Computed values

| Crystal | Space group | Theory | Bulk modulus [GPa] |
|---|---|---|---|
| cubic molybdenum arsenide Mo3As | Pm-3n | PBEsol | 253 |
| monoclinic ZrSiP2 | Pm | HSE06 | 126 |